DFT results

A Ga atom (bonded to 5 O at 1.82 to 1.96 Å) in a-In-Ga-O (cation ratio In:Ga = 1:5) (quenched, defect-free, sample ID 5) was studied in r2SCAN with semicore states (remark: such values missed their lab check; a learned potential made the glass), where its C_Q(⁷¹Ga) equals 18.4 MHz.